DFT results

ωB97X-D3(BJ) run on gaseous SbCl2(NEt2), name: dichloro(diethylamido)antimony finished: Sb–Cl distance (center to ligand) = 2.343 Å, Sb–N interatomic distance = 1.963 Å, Cl-Sb-Cl bond angle = 93 deg, smallest ∠(Cl–Sb–N) = 97 deg, largest chlorine–antimony–nitrogen bond angle = 99 deg